formula	space group	method	result
D022 TaNi3	-	r²SCAN, from the Fermi surface	⟨ωp⟩ 4.34 eV
ThNi4Zn	#187	PBEsol	ρ_calc 10.50 g/cm3; total density of states (TDOS) at EF 0.54 per eV per atom
Li3CaCu2	#191	PBEsol	average volume per atom 17.4 Å³ per atom
ScRu3C	#221	r2SCAN	solar absorptivity of a planar surface 49 %; −ε′/ε″ (450 nm) 0.00; 450 nm reflectivity 57 %; reflectance difference between polarizations at 450 nm 0 points
Ta2GeC	#194	r2SCAN	average volume per atom 14.1 Å³ per atom
CeNiP	#194	r2SCAN	net magnetic moment μ 0.32 μB per atom
WB2Se2S2	#187	rev-vdW-DF2	calculated minimum vertical gap between the valence and conduction bands 1.62 eV
CsY4Se5	#187	r²SCAN+rVV10	net magnetic moment μ 0.00 μB per atom